Calculated properties

- trigonal ZrNi8Zn3 (space group #156), neutral Zr-on-Ni antisite (Zr_Ni) (site 2 of 4), 36-atom simulation cell: r²SCAN density of states within about 0.4 eV of the Fermi level 0.830 states/eV per atom